First-principles data

compound & symmetry & case & method & remark & result & experiment \\
\hline
rhombohedral Ce$_{2}$RuIr$_{3}$ & R$\bar{3}$m & non-spin-polarized & DFT-r2SCAN & - & volume 18.1 Å³/atom & - \\
orthorhombic Ca$_{3}$AlSb$_{3}$ & Cmce & gap: HSE06, wavelength: 589, thickness: 500 & r²SCAN+rVV10 & - & calculated Kane energy of the transition across the least direct gap 0.00 eV & - \\
CuB₅S₄ & I4̄ & - & the RPA on the volume (on PBEsol's orbitals) & - & volume by the RPA 11.71 Å³ per atom & - \\
orthorhombic FeNiP & Pnma & - & DFT-PBE & - & formation energy -0.49 eV/atom & - \\
tetragonal Ta$_{12}$Os$_{4}$PdSe$_{2}$ & I4/mmm & - & r²SCAN+rVV10 & - & net magnetic moment 0.00 μB/atom & - \\
orthorhombic EuRhGa$_{2}$ & Cmcm & - & DFT-r2SCAN & - & volume 19.8 Å³/atom & - \\
rhombohedral CsK$_{2}$Ag$_{3}$Bi$_{2}$ & R$\bar{3}$m & - & r²SCAN+rVV10 & - & net magnetic moment 0.00 μB/atom & - \\
tetragonal NaMn$_{2}$As$_{2}$ & P4/nmm & - & DFT-r2SCAN & - & formation energy -0.46 eV/atom & - \\
monoclinic Y$_{4}$Si$_{2}$Te$_{9}$ & C2/m & - & r²SCAN+rVV10 & - & volume 33.8 Å³/atom & - \\
tetragonal WOBr$_{4}$ (tungsten tetrabromide oxide) & I4 & - & an optimally tuned hybrid with spin-orbit coupling & - & calculated band gap 2.00 eV & - \\
triclinic H$_{3}$P$_{3}$O$_{2}$Cl$_{8}$ & P1 & - & r²SCAN+D4 & - & density 1.79 g/cm³ & - \\
orthorhombic Li$_{2}$HgCdO$_{2}$BrCl & Pmma & - & DFT-PBE & - & net magnetic moment 0.00 μB/atom & - \\
orthorhombic CsPbBi & Imm2 & - & HSE06 with spin-orbit coupling & - & calculated band gap 0.70 eV & - \\
hexagonal Nb$_{5}$P$_{3}$N & P6$_{3}$/mcm & - & DFT-r2SCAN & - & formation energy -0.94 eV/atom & - \\
hexagonal MoTc$_{4}$N$_{3}$ & P$\bar{6}$m2 & - & PBEsol, from the elastic constants & - & longitudinal sound speed of a polycrystal 7.78 km/s; shear sound speed of a polycrystal 4.28 km/s; Debye temperature from the elastic constants 643 K & - \\
tetragonal Mn$_{2}$Th$_{3}$Ge$_{2}$O$_{4}$ & I4/mmm & - & DFT-r2SCAN & - & volume 16.9 Å³/atom & - \\
monoclinic SmI$_{2}$Br & C2/m & - & r²SCAN+rVV10 & 4f moments left out & net magnetic moment 0.00 μB/atom & - \\
monoclinic GaAl(BO$_{3}$)$_{2}$ & C2 & - & DFT-r2SCAN & - & net magnetic moment 0.00 μB/atom & - \\
tetragonal TlCuO & I$\bar{4}$m2 & - & DFT-HSE06 & - & calculated band gap 1.37 eV & - \\
orthorhombic Ag$_{2}$AlBS$_{4}$ & P222$_{1}$ & - & DFT-HSE06 & - & calculated band gap 3.11 eV & - \\
LiAsTeS & C2 & - & DFT-HSE06 & - & calculated least direct gap 0.65 eV & - \\
tetragonal Ba$_{2}$FeRuO$_{6}$ & I4/mmm & double counting: following, kelvin: 600 & PBEsol+DMFT at 600 K & - & magnetic ions' share of the states at the poorer edge of that gap 14 % & - \\
orthorhombic CuZn$_{2}$GaTe$_{4}$ & Pmn2$_{1}$ & - & r²SCAN+rVV10 & - & formation energy -0.41 eV/atom & - \\
orthorhombic SnBr$_{2}$ (tin dibromide) & Pnma & - & G0W0 with spin-orbit coupling & - & calculated band gap 4.01 eV & band gap = 3.4 eV \\